formula	case	theory	remark	result
clean (001) surface of silicon with 2×1 periodicity	reaction GeH3Cl(g) → GeH3* + Cl* (dissociative adsorption; the two halves go to facing atoms of two dimer rows) at whichever two nearby dimer atoms give the lowest path (bare Si and bare Si), lateral cell area of 2.36 nm²	r2SCAN+rVV10	not checked against measurements	pre-reaction adsorption energy, negative when bound -0.64 eV; reaction energy ΔE, separated reactants → product, at the most favorable site found -2.73 eV
hydroxylated (101) face of α-cristobalite (SiO₂) bearing 4.9 Q³ silanols per nm²	etch step (*O)3Si(CF3) + HCl(g) → (*O)3SiCl + CHF3(g) (HCl replacing CF3), 1.63 nm² slab model	RPBE//r2SCAN+rVV10	not checked against measurements	initial-state adsorption energy Ead (negative for binding) -0.01 eV; E(separated products) − E(separated reactants) -1.37 eV; energy of reaction from infinitely separated reactants to surface-bound products prior to desorption -1.40 eV; E_des of the gaseous product 0.03 eV
clean (001) surface of silicon with 2×1 periodicity	reaction SnCl2(g) → SnCl2* (addition to dangling bonds; the Sn atom bridges the two sites) at neighbouring atoms of two dimers in one row (bare Ge and bare Ge), lateral cell area of 2.36 nm²	rev-vdW-DF2//r2SCAN+rVV10	not checked against measurements; one of the step's bonds has already formed	pre-reaction adsorption energy, negative when bound -2.12 eV